Calculated properties

r2SCAN predicts that Mo₂IrCo in P4/mmm has a density of states within about 0.2 eV of the Fermi level of 0.530 states/eV per atom, a mean Fermi velocity of 6.077 10⁵ m/s, a shear modulus (Hill average) of 152.8 GPa, a Young's modulus (Hill average) of 392.3 GPa, an elastic constant C11 of 413.6 GPa and an elastic constant C12 of 266.9 GPa.
HSE06 predicts that W3VCrN5 in R3m (remark: not the ground state) has a volume of 9.6 Å³/atom.